{"formula": "aluminum vanadate", "sg": "F-43m", "xc": "DFT (PBEsol)", "elastic stiffness coefficient c44 [GPa]": 31.66, "Poisson's ratio (Voigt–Reuss–Hill average)": 0.394}